DFT results

LAK gives NiCu₂AuSn₂ in I4mm a density of states N(E) averaged over approximately EF ± 0.2 eV of 0.302 states/eV per atom.
DFT (PBEsol) gives GeSi3O8 in Cmmm a mh* (harmonic average over directions) of 1.237 m_0.